Computed values

At the ωB97M-V//PBE0-D3(BJ) level, gaseous Ni(iPr-dad)2 (iPr-dad: 1,4-diisopropyl-1,4-diazabutadiene) (remark: spin-contaminated) shows an energy of the quintet relative to the broken-symmetry singlet of 48.2 kJ/mol.